DFT results

With GGA-PBEsol, we obtain for In4Ga2P3Sb3 in Pmm2 a Debye temperature from elastic constants of 248.3 K. Calculations on ScAsO4 in Cmmm with r²SCAN (remark: doubtful: two programs disagree under PBEsol) yield a κl,avg (300 K) of 22.25 W m⁻¹ K⁻¹ and an isotopically pure lattice thermal conductivity κ_pure at room temperature, averaged over x, y and z of 22.27 W m⁻¹ K⁻¹. With GGA-PBEsol, we obtain for LiLaNI in R3m (remark: doubtful) a conduction-band effective mass of 0.40 m0. Calculations on LuFeNO in P4/mmm with HSE yield a maximum local spin moment of 3.558 μB. Calculations on ZnInF6 in R-3 (strained +5.4% in shear between [0001] and [1-100]) with r²SCAN yield a mean distance to the closest neighbouring atom of 1.945 angstrom, a smallest first-neighbour distance of zinc of 1.906 angstrom and a longest Zn bond length in the first coordination shell of 1.976 angstrom. Calculations on ordered Mo0.75W0.25O2 in Pm-3m with PBEsol+SOC (remark: doubtful: a missing or small moment may come from starting with too little spin, or none) yield a net magnetization of 0.49 μB per atom. Calculations on ordered ZnSe0.5Te0.5 in P4/mmm with PET-OMat-S (machine-learned potential) yield a C44 of 27.65 GPa, a Poisson's ratio (Voigt–Reuss–Hill average) of 0.300, an aggregate compressional wave velocity VP of 4.048 km/s, a shear sound speed (polycrystalline) of 2.164 km/s and a Debye temperature from elastic constants of 257.4 K. With r2SCAN+rVV10, we obtain for ordered GeS1.5Se0.5 in Pm (ε_biax = -1% in the (100) plane) an atomic volume of 20.4 A^3/atom. With vdW-DF, we obtain for CaPdAgZn in R3m a D(E) averaged from about 0.2 eV below to about 0.2 eV above EF of 0.386 states/eV per atom and an average band velocity magnitude at EF of 8.336 10⁵ m/s. With r²SCAN, we obtain for Mg3Ca in Pm-3m (on the lattice of Mg3Y) a minimum optical phonon frequency ω_min at the Γ point (imaginary modes negative) of 157.8 cm⁻¹, a λep of 0.281 and an electronic mean free path at room temperature of 14.63 nm. Calculations on Ba2PtCuSb2 in P-6m2 with HSE yield a theoretical bandgap of 0.00 eV. With PBEsol+DMFT, we obtain for KVI3 in P63/mmc (remark: not the ground state) a largest local d moment surviving at long times in the paramagnet of 3.002 μB and a max. d-shell μ_inst of 3.091 μB. With HSE, we obtain for Pb4CdSe2Te3 in R3m a cell length a of 4.447 angstrom, a cell length c of 54.33 angstrom, a volumetric mass density of 7.933 g/cm3 and a mean distance to the closest neighbouring atom of 3.097 angstrom. With MS-B86bl, we obtain for Hf8Ag2CuNi in I4/mmm an atomic volume of 19.1 A^3/atom. With GGA-PBEsol, we obtain for 1T-PdTe2 ([0001] axis strained uniaxially by -2.25%) a minimum optical phonon frequency ω_min at the Γ point (imaginary modes negative) of 78.88 cm⁻¹. With r²SCAN, we obtain for hexagonal Co3N (ε_biax = -2.25% in the (11-20) plane) (remark: doubtful; without LO-TO splitting) a top zone-centre optical mode of 587 cm⁻¹. With PET-OMAD-S (machine-learned potential), we obtain for TiRhIrIn in F-43m a minimum optical phonon frequency ω_min at the Γ point (imaginary modes negative) of 132.2 cm⁻¹. Calculations on Ti3Zn2Al in Cmmm with GGA-PBEsol yield a B0 of 121 GPa. With AM05, we obtain for In2BNP2 in Cm (-1.5% uniaxial strain along [001]) a D(E) averaged from about 0.2 eV below to about 0.2 eV above EF of 0.041 states/eV per atom. With r2SCAN+rVV10, we obtain for Ti3WSSe7 in Pm a theoretical bandgap of 0.00 eV. Calculations on MnCo2CuN in P4/mmm with PET-OMat-S (machine-learned potential) yield an E_f of -0.09 eV/atom. Calculations on Cs3RbAs4H4 in P1 (1 GPa) with DD-RSH-CAM+SOC yield a theoretical bandgap of 1.82 eV. Calculations on CoPdNi2 in R3m (ε_biax = +2.4% in the (0001) plane) with PET-OMat-S (machine-learned potential) (remark: without LO-TO splitting) yield a top zone-centre optical mode of 292 cm⁻¹. With r2SCAN-L, we obtain for MnP-type PdSi in Pnma a D(E) averaged from about 0.2 eV below to about 0.2 eV above EF of 0.287 states/eV per atom.